DFT (r2SCAN) predicts that a neutral titanium vacancy in TiMnFe2Ir2Al2 [P-4m2] (32-atom supercell) (remark: doubtful) has an avg. 1NN radial relaxation around the defect (+ outward, − inward) of -0.133 Å and a maximum host-atom displacement of 0.277 Å.

DFT (r2SCAN) predicts that a neutral niobium vacancy in TaNb4Cu4Si4 [I4/m] (26-atom supercell) has an electronic density of states near the Fermi level (within about 0.4 eV) of 0.389 states/eV per atom.